Simulation summary

Cs2AuI [Cmcm, no. 63]
functional: r²SCAN
hole mass (harmonic mean over directions): 0.735 m_e

Cs5HBr2F2 [C2/m]
functional: r²SCAN
remark: doubtful
hole mass (harmonic mean over directions): 6.694 m_e

Sr3AsBr3 [Pm-3m]
functional: SG4
hole mass (harmonic mean over directions): 0.342 m_e
shear modulus (Hill average): 19.75 GPa
Young's modulus (Hill average): 49.05 GPa
elastic constant C11: 78.69 GPa
elastic constant C12: 8.14 GPa

ScBi3Se6 [R3m, no. 160]
functional: mBEEF
hole mass (harmonic mean over directions): 0.484 m_e

Ag2SnGeCl6 [R3, no. 146]
functional: WC
hole mass (harmonic mean over directions): 1.798 m_e

Sr3La2O6 [I4/mmm, no. 139]
functional: r2SCAN+D3(BJ)-ATM
remark: doubtful
hole mass (harmonic mean over directions): 1.476 m_e

BaSrAl4O8 [P-31m, no. 162]
functional: GGA-PBEsol
hole mass (harmonic mean over directions): 2.165 m_e
shear modulus (Hill average): 50.00 GPa
Young's modulus (Hill average): 129.0 GPa
elastic constant C11: 189.9 GPa
elastic constant C12: 92.10 GPa

Cd5SeTe4 [I-4, no. 82]
functional: GGA-PBEsol
hole mass (harmonic mean over directions): 0.136 m_e
shear modulus (Hill average): 14.37 GPa
Young's modulus (Hill average): 38.80 GPa
elastic constant C11: 58.93 GPa
elastic constant C12: 33.26 GPa